First-principles data

| compound | case | theory | remark | result |
|---|---|---|---|---|
| (100)-oriented Si (2×1 reconstruction, starting termination of one H per dimer atom, subsequent HCl uptake of 0.8 nm⁻²) | recoil ejection of Cl from the surface, topmost Cl, bonded to 1 surface Si atom, initial velocity along the outward normal, 1.18 nm² supercell, T = 0 K | r²SCAN+rVV10 on r²SCAN geometries | the same calculation in r2SCAN missed its lab check on differences between elements' cohesive energies | single-point removal energy of neutral Cl with no geometry optimization 4.23 eV |
| α-cristobalite SiO2(101) with 4.9 Si-H per nm² | recoil ejection of O from the surface, primary knock-on atom O, 1.34 Å deeper than the outermost atom, 2 O–Si bonds to the slab, directed along the normal toward vacuum, 1.63 nm² cell, 0 K | RPBE on r²SCAN geometries | not checked against measurements | single-point removal energy of neutral O with no geometry optimization 8.79 eV |
| fluorinated α-Al2O3(0001), with 15.3 bridging F per nm² | recoil ejection of AlF from the surface, kick along the outward normal to the group AlF as a whole with ligands that it shared with its neighbours, which has 3 Al-O, 2 Al-F and 1 F-Al bonds to the surface and whose Al lies 0.84 Å below the highest atom, 1.37 nm² cell at 0 K | PBEsol on r²SCAN geometries | not checked against measurements | frozen-geometry removal energy E_rem of neutral AlF 13.05 eV |
| Si0.5Ge0.5(100)(2×1) with one H at each end of every dimer, after taking up 2.4 × 10¹⁴ HF/cm² | recoil ejection of GeH2 from the surface, kick along the outward normal to the group GeH2 as a whole, which has 1 Ge-Si and 1 Ge-Ge bonds to the surface and whose Ge lies 2.98 Å below the highest atom, 1.22 nm² cell at 0 K | RPBE on r²SCAN geometries | not checked against measurements | frozen-geometry removal energy E_rem of neutral GeH2 3.62 eV |
| β-Si3N4(0001) with 6.0 NH2 and 6.0 NH per nm² | recoil ejection of H from the surface, kick along the outward normal to the H atom, which has 1 H-N bond to the surface and is outermost, 1.50 nm² cell at 0 K | r²SCAN+rVV10 on r²SCAN geometries | not checked against measurements | single-point removal energy of neutral H with no geometry optimization 4.92 eV |
| Br/Cu(111) at a coverage of 9.1 atoms/nm² | recoil ejection of Br from the surface, topmost Br, bonded to 1 surface Cu atom, initial velocity along the outward normal, 0.66 nm² supercell, T = 0 K | r2SCAN | this method missed its lab check on differences between elements' cohesive energies | single-point removal energy of neutral Br with no geometry optimization 2.35 eV |
| bare amorphous HfO2 | recoil ejection of O from the surface, primary knock-on atom O in the topmost position, 2 O–Hf bonds to the slab, directed along the normal toward vacuum, 1.19 nm² cell, 0 K | PBEsol on r²SCAN geometries | not checked against measurements; a learned potential made the glass | single-point removal energy of neutral O with no geometry optimization 9.90 eV |
| adsorbate-free buckled-dimer Ge(100)-p(2×2) surface | recoil ejection of Ge from the surface, kick along the outward normal to the Ge atom, which has 4 Ge-Ge bonds to the surface and lies 1.62 Å below the highest atom, 1.28 nm² cell at 0 K | PBEsol on r²SCAN geometries | the same calculation in r2SCAN missed its lab check on differences between elements' cohesive energies | single-point removal energy of neutral Ge with no geometry optimization 6.66 eV |
| bare wurtzite ZnO(10-10) | recoil ejection of O from the surface, primary knock-on atom O in the topmost position, 3 O–Zn bonds to the slab, directed along the normal toward vacuum, 1.34 nm² cell, 0 K | PBEsol on r²SCAN geometries | not checked against measurements | single-point removal energy of neutral O with no geometry optimization 6.48 eV |